reaction Ru(cyclo[C(CHCH3)CHCHCHCH])(EtCp)* → Ru(EtCp)* + cyclo[C(CHCH3)CHCHCHCH]* on Ru(0001) by rev-vdW-DF2 (remark: this method puts whole depositions too far uphill) => reaction energy for separately adsorbed reactants and products -0.86 eV